DFT results

Formula & Case & Theory & Remark & Result \\
\hline
bare tetragonal SrTiO3(001), SrO-ended & ordered monolayer of the sulfonic acid C4H10O3S (R-SO3H → RSO3* + H*, R = butyl, H* on a surface anion), 3-molecule cell, 4.95 molecules/nm² & r2SCAN+rVV10 on rev-vdW-DF2 geometries & not checked against measurements & reaction energy per molecule (from the uncoated surface and the gas, negative if favourable) -2.96 eV \\
pristine (10$\bar{1}$0) face of AlN & ordered monolayer of the phosphonic acid C4H11O3P (R-PO(OH)2 → RPO3H* + H*, R = butyl, H* on a surface anion), 1-molecule cell, 3.24 molecules/nm² & rev-vdW-DF2 & not checked against measurements; protons moved, so the layer isn't quite the equation's product & reaction energy per molecule (from the uncoated surface and the gas, negative if favourable) -6.76 eV; reaction energy per area (from the uncoated surface and the gas, negative if favourable) -21.9 eV/nm² \\
clean (001) surface of monoclinic ZrO$_2$ & ordered monolayer of the carboxylic acid C9H18O2 (R-COOH → RCOO* + H*, R = octyl, H* on a surface anion), 1-molecule cell, 3.73 molecules/nm² & optB88-vdW on rev-vdW-DF2 geometries & not checked against measurements; the surface may rebuild to a lower form; includes a rearrangement of the surface & reaction energy per molecule (from the uncoated surface and the gas, negative if favourable) -3.20 eV \\
clean cobalt (0001) surface & ordered monolayer of the sulfonic acid C10H5F17O3S (R-SO3H → RSO3* + ½ H2, R = 1H,1H,2H,2H-perfluorodecyl), 2-molecule cell, 3.81 molecules/nm² & r2SCAN+rVV10 on rev-vdW-DF2 geometries & not checked against measurements & reaction energy per molecule (from the uncoated surface and the gas, negative if favourable) -2.46 eV; work function of the uncoated surface 5.12 eV \\
uncovered (110) surface of GeO$_2$ with the rutile structure & ordered monolayer of the phosphonic acid C10H6F17O3P (R-PO(OH)2 → RPO3H* + H*, R = 1H,1H,2H,2H-perfluorodecyl, H* on a surface anion), 1-molecule cell, 2.8 molecules/nm² & BEEF-vdW on rev-vdW-DF2 geometries & not checked against measurements; sensitive to the slab's thickness & reaction energy per molecule (from the uncoated surface and the gas, negative if favourable) -3.05 eV \\
pristine (110) face of NiAl & ordered monolayer of the thiol C7H8S (R-SH → RS* + ½ H2, R = benzyl), 2-molecule cell, 4.33 molecules/nm² & rev-vdW-DF2 & not checked against measurements & reaction energy per molecule (from the uncoated surface and the gas, negative if favourable) -1.57 eV; reaction energy per area (from the uncoated surface and the gas, negative if favourable) -6.8 eV/nm²; work function of the uncoated surface 4.92 eV \\
pristine (110) face of RuAl & ordered monolayer of the carboxylic acid C12H22O2 (R-COOH → RCOO* + ½ H2, R = undec-10-enyl), 2-molecule cell, 3.19 molecules/nm² & rev-vdW-DF2 & not checked against measurements; r2SCAN+rVV10's magnetism here may be an artefact & reaction energy per molecule (from the uncoated surface and the gas, negative if favourable) -2.05 eV; reaction energy per area (from the uncoated surface and the gas, negative if favourable) -6.6 eV/nm²; work function of the uncoated surface 4.95 eV \\
clean niobium (110) surface & ordered monolayer of the thiol C4H10S (R-SH → RS* + ½ H2, R = butyl), 2-molecule cell, 5.21 molecules/nm² & r2SCAN+rVV10 on rev-vdW-DF2 geometries & not checked against measurements & reaction energy per molecule (from the uncoated surface and the gas, negative if favourable) -3.04 eV; work function of the uncoated surface 4.68 eV \\
α-quartz SiO2(10-10) with 7.6 vicinal silanols per nm² & ordered monolayer of the silanetriol C12H28O3Si (O-H* + R-Si(OH)3 → O-Si(OH)2R* + H2O, R = dodecyl), 1-molecule cell, 3.82 molecules/nm² & r2SCAN+rVV10 on rev-vdW-DF2 geometries & not checked against measurements; the silanes aren't cross-linked & reaction energy per molecule (from the uncoated surface and the gas, negative if favourable) -1.61 eV \\
uncovered (110) surface of SnO$_2$ with the rutile structure & ordered monolayer of the phosphonic acid C12H24F3O3P (R-PO(OH)2 → RPO3H* + H*, R = 12,12,12-trifluorododecyl, H* on a surface anion), 1-molecule cell, 2.33 molecules/nm² & r2SCAN+rVV10 on rev-vdW-DF2 geometries & not checked against measurements; sensitive to the slab's thickness; protons moved, so the layer isn't quite the equation's product & reaction energy per molecule (from the uncoated surface and the gas, negative if favourable) -5.19 eV \\
bare Al(111) & ordered monolayer of the carboxylic acid C7HF5O2 (R-COOH → RCOO* + ½ H2, R = pentafluorophenyl), 3.63 molecules per nm², 2 per cell & BEEF-vdW on rev-vdW-DF2 geometries & not checked against measurements; a thicker slab binds a little more weakly & reaction energy per molecule (from the uncoated surface and the gas, negative if favourable) -2.19 eV \\
uncovered (110) surface of TiO$_2$ with the rutile structure & ordered monolayer of the carboxylic acid C5H10O2 (R-COOH → RCOO* + H*, R = butyl, H* on a surface anion), 1-molecule cell, 2.61 molecules/nm² & BEEF-vdW on rev-vdW-DF2 geometries & not checked against measurements; sensitive to the slab's thickness & reaction energy per molecule (from the uncoated surface and the gas, negative if favourable) -1.58 eV \\
clean rhodium (111) surface & ordered monolayer of the phosphonic acid C8H19O3P (R-PO(OH)2 → RPO3* + H2, R = octyl), 2-molecule cell, 4.6 molecules/nm² & optB88-vdW on rev-vdW-DF2 geometries & not checked against measurements & reaction energy per molecule (from the uncoated surface and the gas, negative if favourable) -1.75 eV \\
bare Ta(110) & ordered monolayer of the sulfonic acid C10H5F17O3S (R-SO3H → RSO3* + ½ H2, R = 1H,1H,2H,2H-perfluorodecyl), 3.26 molecules per nm², 1 per cell & BEEF-vdW on rev-vdW-DF2 geometries & not checked against measurements & reaction energy per molecule (from the uncoated surface and the gas, negative if favourable) -3.20 eV; work function of the uncoated surface 5.00 eV \\
pristine (100) face of ZrN & ordered monolayer of the amine C8H19N (R-NH2 → RNH2*, R = octyl), 1-molecule cell, 3.18 molecules/nm² & r2SCAN+rVV10 on rev-vdW-DF2 geometries & not checked against measurements & reaction energy per molecule (from the uncoated surface and the gas, negative if favourable) -1.69 eV; work function of the uncoated surface 2.28 eV \\
bare Ag(111) & ordered monolayer of the alcohol C4H10O (R-OH → RO* + ½ H2, R = butyl), 5.56 molecules per nm², 2 per cell & optB88-vdW on rev-vdW-DF2 geometries & not checked against measurements & reaction energy per molecule (from the uncoated surface and the gas, negative if favourable) -0.19 eV \\
clean copper (100) surface & ordered monolayer of the amine C10H6F17N (R-NH2 → RNH2*, R = 1H,1H,2H,2H-perfluorodecyl), 1-molecule cell, 2.25 molecules/nm² & rev-vdW-DF2 & not checked against measurements & reaction energy per molecule (from the uncoated surface and the gas, negative if favourable) -1.49 eV; reaction energy per area (from the uncoated surface and the gas, negative if favourable) -3.3 eV/nm²; work function of the uncoated surface 4.81 eV \\
uncoated beta-Ga$_2$O$_3$(010) & ordered monolayer of the carboxylic acid C5H10O2 (R-COOH → RCOO* + H*, R = butyl, H* on a surface anion), 1-molecule cell, 1.46 molecules/nm² & rev-vdW-DF2 & not checked against measurements; the uncoated surface has a lower, rebuilt form & reaction energy per molecule (from the uncoated surface and the gas, negative if favourable) -3.38 eV; reaction energy per area (from the uncoated surface and the gas, negative if favourable) -4.9 eV/nm² \\
bare (1$\bar{1}$02) surface of α-Al$_2$O$_3$ & ordered monolayer of the thiol C10H5F17S (R-SH → RS* + H*, R = 1H,1H,2H,2H-perfluorodecyl, H* on a surface anion), 2-molecule cell, 2.74 molecules/nm² & rev-vdW-DF2 & not checked against measurements & reaction energy per molecule (from the uncoated surface and the gas, negative if favourable) -2.15 eV; reaction energy per area (from the uncoated surface and the gas, negative if favourable) -5.9 eV/nm² \\
pristine (10$\bar{1}$0) face of GaN & ordered monolayer of the thiol C7H8S (R-SH → RS* + H*, R = benzyl, H* on a surface anion), 1-molecule cell, 3.04 molecules/nm² & r2SCAN+rVV10 on rev-vdW-DF2 geometries & not checked against measurements & reaction energy per molecule (from the uncoated surface and the gas, negative if favourable) -3.28 eV \\
bare Pt(111) & ordered monolayer of the alkyne C20H38 (R-C≡CH → RCC* + ½ H2, R = octadecyl), 5 molecules per nm², 1 per cell & optB88-vdW on rev-vdW-DF2 geometries & not checked against measurements & reaction energy per molecule (from the uncoated surface and the gas, negative if favourable) -3.17 eV \\
clean palladium (111) surface & ordered monolayer of the phosphonic acid C10H6F17O3P (R-PO(OH)2 → RPO3H* + ½ H2, R = 1H,1H,2H,2H-perfluorodecyl), 1-molecule cell, 3.81 molecules/nm² & optB88-vdW on rev-vdW-DF2 geometries & not checked against measurements; r2SCAN+rVV10's magnetism here may be an artefact & reaction energy per molecule (from the uncoated surface and the gas, negative if favourable) -2.22 eV \\
bare Ni(111) & ordered monolayer of the carboxylic acid C13H10O2 (R-COOH → RCOO* + ½ H2, R = biphenyl-4-yl), 3.21 molecules per nm², 1 per cell & optB88-vdW on rev-vdW-DF2 geometries & not checked against measurements & reaction energy per molecule (from the uncoated surface and the gas, negative if favourable) -1.75 eV \\
bare θ-TaN(0001), ending in Ta & ordered monolayer of the phosphonic acid C6H7O3P (R-PO(OH)2 → RPO3H* + ½ H2, R = phenyl), 2-molecule cell, 3.84 molecules/nm² & optB88-vdW on rev-vdW-DF2 geometries & not checked against measurements; the uncoated surface has a lower, rebuilt form; not every molecule is bonded to the surface; a ring has leant over, and binds through its carbons; a proton has passed between the heads, so the equation gives their average form & reaction energy per molecule (from the uncoated surface and the gas, negative if favourable) -3.81 eV \\